Relaxed structures from a DFT study of Cd on Ga's site at the As core of the 30° Shockley partial in GaAs (F-43m)

They can include metastable forms and reference structures, such as a clean host or a free molecule. Learned potentials proposed many of the starting structures, and made any amorphous part.

The defect in the dipole's cell (As288CdGa287, charge -2, net moment 1 μB), relaxed in r2SCAN:
576
Lattice="21.4436 -19.6645 0.9696 20.3312 19.6645 -0.8532 0 0 16.0337" pbc="T T T"
As 12.492 9.411 -0.369
Ga 28.725 10.226 -0.277
As 17.187 6.122 -0.196
As 24.149 6.122 -0.154
Ga 19.505 6.933 -0.157
Ga 26.455 6.938 -0.203
As 19.485 9.39 -0.166
As 26.427 9.387 -0.204
Ga 14.826 10.216 -0.24
Ga 21.801 10.204 -0.155
As 14.853 12.678 -0.208
Ga 24.213 3.67 -0.102
As 21.803 12.659 -0.116
Ga 17.185 13.487 -0.13
Ga 24.115 13.476 -0.138
As 24.134 15.928 -0.058
As 17.246 15.943 -0.041
Ga 19.577 16.776 -0.01
Ga 15.186 0.376 0.054
Ga 26.859 -2.855 0.231
As 12.98 -0.528 0.156
Ga 13.014 -2.937 0.316
As 31.642 -3.58 0.392
Ga 10.735 -6.302 0.483
Ga 31.623 -6.062 0.489
As 10.767 -3.902 0.504
As 8.395 -7.011 0.61
Ga 6.101 -2.904 0.744
Ga 33.999 -2.804 0.861
As 6.092 -0.435 0.941
Ga 3.87 0.442 1.007
As 41.202 -0.425 1.114
Ga 38.92 0.411 1.168
As 4.215 2.885 1.213
As 34.162 -0.363 1.282
Ga 6.59 3.675 1.274
As 6.637 6.141 1.372
Ga 34.489 3.748 1.51
As 34.528 6.188 1.542
Ga 8.979 6.945 1.547
As 11.416 2.783 1.635
Ga 11.327 10.258 1.608
As 32.188 2.997 1.677
As 13.681 6.119 1.702
Ga 29.908 6.997 1.677
As 29.894 9.432 1.702
As 9.561 -0.646 1.847
Ga 13.728 3.652 1.764
Ga 27.676 3.68 1.85
As 27.621 6.135 1.793
Ga 16.007 6.936 1.792
As 15.997 9.397 1.777
As 22.961 9.388 1.845
Ga 18.321 10.209 1.836
Ga 25.271 10.203 1.81
As 25.265 12.651 1.846
As 18.428 2.852 1.89
As 25.38 2.857 1.906
Ga 20.736 3.668 1.908
As 20.677 6.122 1.855
Ga 22.988 6.936 1.851
As 18.337 12.666 1.876
Ga 20.657 13.485 1.9
As 23.222 -0.42 2.041
As 30.042 -0.404 1.952
Ga 11.779 0.355 2.038
Ga 25.518 0.405 2.004
As 20.703 15.94 1.986
Ga 23.02 16.773 1.973
As 16.321 -0.424 2.09
Ga 18.598 0.402 2.057
As 18.725 -16.79 2.213
Ga 21.039 -15.959 2.181
As 21.046 -3.687 2.184
Ga 16.418 -2.876 2.21
Ga 23.355 -2.871 2.186
As 21.107 -13.503 2.254
Ga 16.501 -12.671 2.314
Ga 23.429 -12.685 2.263
As 16.506 -10.224 2.336
As 23.452 -10.228 2.288
Ga 18.814 -9.408 2.29
Ga 25.777 -9.413 2.332
As 18.794 -6.957 2.271
As 25.768 -6.955 2.302
Ga 21.103 -6.139 2.253
As 14.143 -3.748 2.315
As 28.051 -3.674 2.279
Ga 30.371 -2.817 2.317
Ga 14.174 -6.185 2.358
Ga 28.093 -6.13 2.373
Ga 9.568 -3.031 2.444
Ga 32.169 0.657 2.378
As 30.444 -10.243 2.478
Ga 11.884 -9.453 2.469
As 11.876 -7.022 2.497
As 32.792 -6.929 2.53
Ga 7.239 -6.201 2.631
As 7.251 -3.763 2.693
Ga 35.134 -6.148 2.755
As 35.188 -3.69 2.844
Ga 7.482 0.389 2.813
Ga 37.544 -2.889 2.943
As 2.791 -0.426 3.003
Ga 0.521 0.42 3.052
As 37.783 -0.437 3.158
Ga 35.503 0.367 3.251
As 7.796 2.818 3.27
As 35.614 2.855 3.465
Ga 10.182 3.577 3.574
As 10.161 6.071 3.571
Ga 33.381 6.991 3.568
As 12.492 9.405 3.638
Ga 31.082 3.85 3.692
As 31.051 6.263 3.685
Ga 12.489 6.925 3.681
Ga 28.739 10.229 3.728
As 14.927 2.845 3.817
As 28.84 2.864 3.842
As 17.187 6.122 3.813
Ga 26.463 6.951 3.803
As 19.489 9.392 3.842
As 26.434 9.4 3.804
Ga 14.824 10.218 3.769
As 14.845 12.683 3.803
As 21.914 2.853 3.924
Ga 17.245 3.664 3.875
Ga 24.214 3.672 3.904
As 24.158 6.126 3.853
Ga 19.506 6.936 3.852
Ga 21.806 10.21 3.853
As 21.817 12.666 3.891
Ga 17.178 13.487 3.884
Ga 24.133 13.489 3.868
As 24.179 15.945 3.942
Ga 15.09 0.395 4.048
Ga 22.066 0.402 4.038
Ga 28.913 0.384 3.977
As 17.233 15.943 3.98
Ga 19.562 16.774 4.006
As 12.793 -0.45 4.128
As 19.779 -0.42 4.059
As 26.629 -0.418 4.051
As 22.178 -16.783 4.18
Ga 17.577 -15.966 4.235
Ga 24.513 -15.955 4.193
As 17.585 -3.695 4.215
As 24.533 -3.691 4.214
Ga 19.882 -2.872 4.181
Ga 26.847 -2.862 4.247
As 17.642 -13.509 4.301
As 24.584 -13.498 4.272
Ga 19.952 -12.686 4.267
Ga 26.921 -12.69 4.335
As 19.969 -10.23 4.292
As 26.951 -10.224 4.35
Ga 22.285 -9.412 4.289
As 22.269 -6.958 4.267
Ga 17.636 -6.145 4.278
Ga 24.587 -6.144 4.291
Ga 12.954 -2.899 4.286
As 13.052 -10.242 4.449
Ga 15.356 -9.422 4.358
As 15.339 -6.981 4.35
As 29.296 -6.926 4.404
As 31.658 -3.579 4.397
Ga 29.284 -9.4 4.456
Ga 10.695 -6.165 4.489
Ga 31.628 -6.063 4.496
As 10.663 -3.711 4.504
As 8.393 -6.993 4.618
Ga 6.17 -2.898 4.744
Ga 34.038 -2.843 4.855
As 6.364 -0.435 4.859
Ga 32.253 0.652 4.861
Ga 4.063 0.412 4.954
As 41.143 -0.426 5.151
Ga 38.86 0.413 5.216
As 4.247 2.872 5.209
As 34.374 -0.43 5.28
Ga 6.609 3.662 5.275
As 6.649 6.132 5.367
Ga 34.509 3.753 5.489
Ga 8.993 6.922 5.544
As 32.226 2.976 5.641
As 34.536 6.192 5.55
Ga 11.327 10.255 5.615
As 11.396 2.797 5.667
As 13.679 6.116 5.716
Ga 29.904 7.012 5.715
As 29.892 9.447 5.724
Ga 13.723 3.647 5.788
Ga 27.668 3.688 5.828
As 27.618 6.143 5.801
Ga 16.006 6.935 5.802
As 15.998 9.396 5.784
Ga 18.324 10.208 5.843
Ga 25.272 10.206 5.82
As 30.24 -0.347 5.947
As 18.434 2.854 5.902
As 25.374 2.859 5.915
Ga 20.742 3.668 5.918
As 20.68 6.122 5.863
Ga 22.991 6.937 5.857
As 22.962 9.389 5.853
As 18.345 12.665 5.881
As 25.266 12.654 5.859
Ga 20.666 13.488 5.903
As 16.304 -0.422 6.048
Ga 18.59 0.403 6.032
Ga 25.487 0.406 6.042
As 20.723 15.943 5.984
Ga 23.044 16.782 5.969
As 23.204 -0.422 6.067
Ga 11.602 0.366 6.102
As 18.714 -16.788 6.227
Ga 21.032 -15.958 6.195
As 21.046 -3.69 6.199
Ga 16.407 -2.874 6.202
Ga 23.353 -2.873 6.199
As 21.103 -13.502 6.265
Ga 16.508 -12.673 6.322
Ga 23.425 -12.679 6.275
As 23.452 -10.222 6.297
Ga 18.817 -9.408 6.303
Ga 25.779 -9.407 6.341
As 18.795 -6.958 6.286
As 25.776 -6.946 6.31
Ga 14.164 -6.158 6.346
Ga 21.103 -6.142 6.266
As 14.118 -3.711 6.287
As 28.073 -3.652 6.283
Ga 30.399 -2.78 6.316
As 16.512 -10.229 6.351
Ga 28.102 -6.112 6.377
As 30.45 -10.259 6.479
Ga 11.881 -9.435 6.456
As 11.868 -6.999 6.46
As 32.788 -6.931 6.54
Ga 7.239 -6.193 6.649
Ga 9.541 -2.966 6.584
As 7.243 -3.758 6.732
Ga 35.129 -6.148 6.774
As 35.173 -3.688 6.879
As 2.873 -0.417 6.944
Ga 37.525 -2.879 6.963
As 9.583 -0.598 7.034
Ga 0.587 0.417 7.012
Ga 7.41 0.403 6.954
As 37.698 -0.419 7.212
Ga 35.407 0.445 7.34
As 7.769 2.84 7.297
As 35.599 2.901 7.485
Ga 10.165 3.581 7.61
As 10.156 6.076 7.585
Ga 33.373 6.997 7.574
As 12.493 9.408 7.645
Ga 31.084 3.733 7.678
As 31.07 6.183 7.682
Ga 12.486 6.929 7.692
Ga 28.727 10.242 7.739
As 14.939 2.844 7.83
As 28.812 2.889 7.839
As 17.192 6.129 7.823
Ga 26.457 6.945 7.814
As 26.43 9.395 7.814
Ga 14.828 10.214 7.777
As 14.855 12.677 7.808
Ga 28.999 0.445 7.912
As 21.913 2.852 7.937
Ga 17.248 3.672 7.885
Ga 24.215 3.674 7.915
As 24.152 6.126 7.863
Ga 19.51 6.94 7.86
As 19.49 9.395 7.851
Ga 21.807 10.212 7.862
As 21.814 12.667 7.901
Ga 17.188 13.488 7.886
Ga 24.127 13.491 7.878
As 26.701 -0.406 8.031
Ga 15.167 0.392 8.048
As 17.252 15.943 7.975
As 24.163 15.944 7.956
Ga 19.585 16.776 8.006
As 12.907 -0.438 8.066
As 19.742 -0.418 8.062
Ga 22.034 0.4 8.05
As 22.194 -16.785 8.178
Ga 24.529 -15.961 8.191
As 17.565 -3.69 8.219
As 24.543 -3.684 8.222
Ga 19.866 -2.87 8.186
Ga 26.86 -2.854 8.249
Ga 17.579 -15.961 8.253
As 17.642 -13.505 8.315
As 24.591 -13.502 8.27
Ga 19.953 -12.684 8.279
Ga 26.928 -12.698 8.334
As 19.973 -10.229 8.302
Ga 22.289 -9.41 8.299
As 15.321 -6.972 8.345
As 22.275 -6.955 8.277
Ga 17.622 -6.141 8.285
Ga 24.594 -6.139 8.298
Ga 12.961 -2.891 8.292
As 26.953 -10.23 8.353
Ga 15.343 -9.417 8.359
As 29.292 -6.926 8.407
As 31.642 -3.58 8.407
As 13.032 -10.221 8.457
Ga 29.283 -9.399 8.451
Ga 10.733 -6.246 8.504
Ga 31.623 -6.062 8.504
As 10.723 -3.841 8.516
As 8.4 -6.992 8.629
Ga 6.135 -2.867 8.765
Ga 33.998 -2.805 8.878
As 6.223 -0.404 8.945
Ga 3.966 0.423 8.998
As 41.218 -0.425 9.128
Ga 38.932 0.41 9.184
As 4.228 2.879 9.225
As 34.159 -0.364 9.3
Ga 6.595 3.674 9.295
As 6.642 6.143 9.381
Ga 34.488 3.749 9.526
Ga 8.981 6.956 9.541
As 34.528 6.189 9.557
Ga 11.329 10.262 9.621
As 11.411 2.796 9.679
As 32.188 2.998 9.694
As 13.684 6.125 9.723
Ga 29.909 7.004 9.693
As 29.893 9.441 9.718
Ga 13.723 3.658 9.794
As 27.622 6.139 9.809
Ga 16.009 6.94 9.812
As 16 9.401 9.795
Ga 25.272 10.209 9.827
As 18.43 2.855 9.913
As 25.38 2.859 9.924
Ga 20.737 3.67 9.928
Ga 27.676 3.683 9.866
As 20.679 6.124 9.872
Ga 22.989 6.939 9.868
As 22.963 9.391 9.862
Ga 18.324 10.213 9.852
As 18.342 12.67 9.892
As 25.268 12.657 9.864
Ga 20.663 13.489 9.915
As 9.527 -0.601 9.95
As 30.042 -0.405 9.969
Ga 11.734 0.353 10.05
Ga 25.517 0.406 10.022
As 20.716 15.945 10.001
Ga 23.036 16.779 9.985
As 16.303 -0.418 10.084
As 23.22 -0.419 10.058
Ga 18.584 0.403 10.056
As 18.731 -16.791 10.23
Ga 21.045 -15.961 10.197
As 21.045 -3.686 10.201
Ga 16.399 -2.87 10.218
Ga 23.354 -2.87 10.203
As 21.111 -13.505 10.271
Ga 16.501 -12.67 10.332
Ga 23.433 -12.687 10.28
As 23.454 -10.229 10.305
Ga 18.814 -9.406 10.307
Ga 25.779 -9.415 10.346
As 18.792 -6.955 10.288
As 25.77 -6.957 10.319
Ga 21.102 -6.138 10.27
As 14.115 -3.721 10.294
As 28.052 -3.675 10.296
Ga 30.372 -2.817 10.334
As 16.506 -10.223 10.353
Ga 14.161 -6.16 10.355
Ga 28.093 -6.131 10.388
Ga 32.168 0.658 10.395
As 30.445 -10.236 10.479
Ga 11.877 -9.423 10.489
As 11.86 -6.984 10.522
As 32.793 -6.925 10.544
Ga 9.559 -2.946 10.505
Ga 7.24 -6.185 10.652
As 7.259 -3.75 10.719
Ga 35.136 -6.146 10.77
As 35.19 -3.688 10.86
Ga 7.553 0.405 10.935
Ga 37.547 -2.889 10.957
As 2.841 -0.42 11.001
Ga 0.559 0.417 11.057
As 37.786 -0.436 11.169
Ga 35.505 0.367 11.265
As 7.791 2.853 11.301
As 35.616 2.855 11.479
Ga 10.163 3.653 11.588
As 10.152 6.126 11.568
Ga 33.38 6.995 11.58
Ga 31.082 3.851 11.708
As 31.05 6.265 11.7
Ga 12.491 6.944 11.697
As 12.496 9.42 11.653
Ga 28.74 10.233 11.744
As 14.92 2.844 11.84
As 17.187 6.125 11.832
Ga 26.463 6.952 11.819
As 26.434 9.402 11.82
Ga 14.827 10.226 11.786
As 14.848 12.689 11.819
As 21.913 2.853 11.943
As 28.84 2.864 11.858
Ga 17.234 3.666 11.895
Ga 24.213 3.672 11.922
As 24.157 6.126 11.87
Ga 19.506 6.937 11.868
As 19.489 9.394 11.859
Ga 21.805 10.211 11.869
As 21.816 12.667 11.908
Ga 17.181 13.491 11.899
Ga 24.131 13.49 11.885
Ga 28.912 0.384 11.994
As 17.236 15.946 11.994
As 24.176 15.946 11.965
Ga 19.566 16.776 12.018
As 12.819 -0.455 12.079
As 19.762 -0.418 12.068
As 26.628 -0.419 12.068
Ga 15.08 0.384 12.051
Ga 22.054 0.401 12.051
As 22.187 -16.784 12.194
Ga 24.521 -15.959 12.205
As 17.574 -3.69 12.224
As 24.532 -3.692 12.23
Ga 19.872 -2.869 12.192
Ga 17.579 -15.966 12.251
As 17.643 -13.508 12.317
As 24.59 -13.5 12.286
Ga 19.954 -12.686 12.282
Ga 26.927 -12.69 12.348
As 19.97 -10.229 12.308
Ga 22.286 -9.412 12.305
As 22.269 -6.958 12.283
Ga 17.629 -6.139 12.291
Ga 24.588 -6.145 12.307
Ga 12.953 -2.871 12.285
Ga 26.847 -2.863 12.265
As 26.954 -10.224 12.365
Ga 15.352 -9.409 12.368
As 15.329 -6.965 12.352
As 29.298 -6.927 12.418
As 31.659 -3.579 12.413
As 13.051 -10.237 12.458
Ga 29.287 -9.401 12.466
Ga 10.685 -6.121 12.531
Ga 31.629 -6.062 12.511
As 8.394 -6.989 12.636
As 10.648 -3.659 12.57
Ga 6.167 -2.9 12.766
Ga 34.039 -2.843 12.871
As 6.351 -0.436 12.922
Ga 32.253 0.653 12.877
Ga 4.056 0.415 12.995
As 41.153 -0.424 13.152
Ga 38.867 0.413 13.224
As 4.243 2.876 13.229
As 34.375 -0.429 13.294
Ga 6.6 3.677 13.297
As 6.647 6.142 13.389
Ga 34.51 3.753 13.503
As 11.346 2.912 13.635
As 34.537 6.191 13.562
Ga 8.99 6.938 13.56
Ga 11.327 10.26 13.632
As 32.226 2.977 13.656
As 13.686 6.136 13.731
Ga 29.903 7.009 13.731
As 29.892 9.442 13.739
Ga 13.683 3.669 13.787
Ga 27.667 3.686 13.844
As 27.617 6.14 13.817
Ga 16.008 6.947 13.819
As 16.001 9.405 13.8
Ga 25.265 10.194 13.837
As 18.429 2.851 13.917
As 25.373 2.857 13.932
Ga 20.736 3.665 13.935
As 20.676 6.119 13.879
Ga 22.987 6.932 13.873
As 22.956 9.383 13.869
Ga 18.325 10.212 13.86
As 25.252 12.639 13.877
As 18.344 12.668 13.897
Ga 20.663 13.488 13.92
As 30.241 -0.348 13.963
Ga 18.581 0.399 14.05
As 20.714 15.943 14.002
Ga 23.031 16.781 13.986
As 16.298 -0.423 14.064
As 23.196 -0.423 14.081
Ga 25.482 0.404 14.058
As 18.716 -16.788 14.241
Ga 21.034 -15.959 14.208
As 21.041 -3.688 14.212
Ga 16.403 -2.873 14.219
Ga 23.349 -2.873 14.214
Cd 11.561 0.383 14.191
As 21.105 -13.502 14.28
Ga 16.507 -12.668 14.336
Ga 23.428 -12.68 14.289
As 23.454 -10.223 14.313
Ga 18.815 -9.405 14.317
As 18.791 -6.955 14.298
As 25.777 -6.947 14.327
Ga 21.1 -6.14 14.28
As 14.116 -3.709 14.293
As 28.074 -3.655 14.3
Ga 30.4 -2.78 14.332
As 16.508 -10.222 14.362
Ga 25.781 -9.408 14.357
Ga 14.166 -6.153 14.36
Ga 28.104 -6.116 14.395
As 30.448 -10.247 14.498
Ga 11.882 -9.443 14.467
As 11.874 -7.01 14.47
As 32.789 -6.927 14.557
Ga 7.224 -6.221 14.664
Ga 9.504 -2.994 14.697
Ga 35.13 -6.145 14.791
As 7.214 -3.793 14.755
As 35.174 -3.686 14.896
Ga 37.525 -2.877 14.978
As 2.842 -0.417 14.967
Ga 0.564 0.419 15.029
Ga 7.301 0.393 15.048
As 37.701 -0.418 15.222
As 7.749 2.832 15.316
As 9.433 -0.642 15.389
Ga 35.408 0.445 15.353
As 35.598 2.902 15.5
Ga 10.147 3.616 15.594
As 10.141 6.102 15.616
Ga 33.376 6.989 15.587
Ga 31.084 3.73 15.694
As 31.07 6.181 15.698
Ga 12.482 6.932 15.706
As 14.919 2.829 15.829
Ga 28.998 0.443 15.927
As 28.811 2.887 15.856
Ga 17.229 3.663 15.895
As 26.699 -0.407 16.045
As 21.911 2.85 15.952
As 19.737 -0.419 16.083
Ga 22.03 0.397 16.068
As 22.187 -16.784 16.197
Ga 24.521 -15.957 16.206
As 17.567 -3.691 16.234
As 24.541 -3.684 16.236
Ga 19.866 -2.87 16.203
Ga 17.579 -15.96 16.266
As 17.641 -13.503 16.328
As 24.589 -13.499 16.289
Ga 19.953 -12.684 16.293
As 19.972 -10.228 16.317
Ga 22.288 -9.41 16.314
As 22.274 -6.955 16.291
Ga 17.623 -6.141 16.302
Ga 24.593 -6.139 16.314
Ga 26.927 -12.694 16.355
As 26.952 -10.227 16.374
Ga 15.344 -9.415 16.375
As 15.321 -6.969 16.362
As 29.293 -6.928 16.429
As 13.036 -10.232 16.467
Ga 29.284 -9.402 16.476
